When Ag2 Te3 Zr1 [C2/m] is calculated with HSE06, the κL along the highest-κL direction (BTE, HSE06, 300 K) is 1.05 W m⁻¹ K⁻¹.